DFT results

[r²SCAN+rVV10] Au₂Ag₆Sb(010) surface (space group Immm, No. 71), 13.0 Å slab: work function = 4.2 eV
[hybrid DFT (HSE06)] TaCo₄Al₅(101) surface (space group P4/mmm, No. 123), 5.6 Å slab (remark: doubtful): work function = 3.9 eV
[r²SCAN+rVV10] Ti₂Au(001) surface (space group I4/mmm, No. 139), 22.3 Å slab: work function = 4.3 eV
[r²SCAN+SOC] VRh(100) surface (space group Cmmm, No. 65), 11.5 Å slab: work function = 4.6 eV
[SOGGA] Ca₄PdIn(001) surface (space group C2/c, No. 15), 5.6 Å slab: work function = 2.7 eV
[r²SCAN+SOC] YRh2Ga2 (space group P4/nmm), (100) surface, 4.2 Å film: work function = 4.1 eV
[DFT (PBEsol)] RhNi₄(101) surface (space group I4/m, No. 87), 9.0 Å slab: work function = 4.8 eV
[HISS] TiNiAl2 (space group P3m1), (11-20) surface, 5.6 Å film: work function = 3.7 eV
[r²SCAN+SOC] MgHfZn₂(110) surface (space group Fm-3m, No. 225), 6.9 Å slab: work function = 4.5 eV
[DFT (PBEsol)] Sc4RhAu2Ag (space group R-3m), (10-10) surface, 4.1 Å film: work function = 3.3 eV
[r²SCAN+D3(BJ)] Rh2CuAl (space group Fm-3m), (110) surface, 4.2 Å film: work function = 4.9 eV
[HISS] Pd₃CuZn(001) surface (space group Cmcm, No. 63), 6.1 Å slab: work function = 4.8 eV
[r²SCAN+rVV10] WCo(10-10) surface (space group R-3m, No. 166), 6.2 Å slab: work function = 4.8 eV
[DFT (r2SCAN)] Zr₅NO₂, (110) film, thickness t ≈ 10 Å (ordered-cell indices), C substitution at the outermost O sites: work function = 3.2 eV
[hybrid DFT (HSE06)] TiTa2NbC4 (space group P4mm), (110) surface, 11.0 Å film: work function = 3.5 eV
[hybrid DFT (HSE06)] CoAu2Zn5, (100) film, about 8 Å thick (on the ordered crystal's own axes), with Pt for the outermost Au: work function = 4.4 eV
[hybrid DFT (HSE06)] Fe₂Pt₂Ni₅(001) surface (space group C2/m, No. 12), 12.5 Å slab: work function = 4.8 eV
[DFT (PBEsol)] Ni3Al2 (space group Fdd2), (100) surface, 8.4 Å film: work function = 4.8 eV
[DFT (r2SCAN)] Sc₃Pd₂Zn₃(10-10) surface (space group P-62m, No. 189), 11.9 Å slab: work function = 3.5 eV
[r²SCAN+D3(BJ)-ATM] HfRhAs(10-10) surface (space group P-62m, No. 189), 17.2 Å slab: work function = 3.7 eV
[DFT (PBEsol)] Ti₆CoCu₅(001) surface (space group C2/m, No. 12), 12.6 Å slab: work function = 4.0 eV
[DFT (r2SCAN)] HfV₃C₄(11-20) surface (space group R-3m, No. 166), 4.5 Å slab: work function = 4.1 eV
[hybrid DFT (HSE06)] ZrCo₄P₂(001) surface (space group P4₂/mnm, No. 136), 5.2 Å slab (remark: doubtful): work function = 4.3 eV
[vdW-DF-cx] MgAu2Ga (space group P63/mmc), (10-10) surface, 11.4 Å film: work function = 4.0 eV
[vdW-DF3-opt1] TiNiSi₂(100) surface (space group P4/nmm, No. 129), 10.7 Å slab: work function = 4.6 eV
[HSE12s] ZrTiNbN₃(010) surface (space group C2/c, No. 15), 9.3 Å slab: work function = 2.8 eV
[WC] Au₃Cu(10-10) surface (space group R-3m, No. 166), 8.2 Å slab: work function = 5.0 eV
[DFT (PBEsol)] orthorhombic BiMnO₃(001) surface, 8.1 Å slab: work function = 4.1 eV
[DFT (PBEsol)] Ti₂Bi(100) surface (space group I4/mmm, No. 139), 10.2 Å slab: work function = 4.1 eV
[hybrid DFT (HSE06)] Sc3PdGa2 (space group P4/mmm), (101) surface, 9.4 Å film: work function = 3.6 eV
[HSE12s] CaNbB₄(11-20) surface (space group P6/mmm, No. 191), 4.6 Å slab: work function = 3.6 eV
[DFT (PBEsol)] V₅Al(100) surface (space group Cmmm, No. 65), 4.3 Å slab: work function = 4.9 eV